{"compound": "triclinic NiPt2Si2 (nickel platinum silicide)", "space_group": "P-1, no. 2", "method": "DFT-r2SCAN", "bulk modulus [GPa]": 199}
{"compound": "cubic Co10SnB3 (cobalt tin boride)", "space_group": "Fm-3m, no. 225", "method": "DFT-r2SCAN", "states at the Fermi level [per eV per atom]": 0.95}
{"compound": "trigonal TlSb(SO4)2", "space_group": "P-3, no. 147", "method": "DFT-HSE06", "theoretical least direct gap [eV]": 5.30, "theoretical band gap with spin-orbit coupling [eV]": 4.96, "theoretical least direct gap with spin-orbit coupling [eV]": 5.00}
{"compound": "tetragonal Ba-Sc-Pt compound BaSc2Pt2", "space_group": "I4/mmm, no. 139", "method": "DFT-r2SCAN", "reflectance (450 nm) [%]": 37, "reflectance (550 nm) [%]": 46, "reflectance (633 nm) [%]": 56, "reflectance (650 nm) [%]": 58}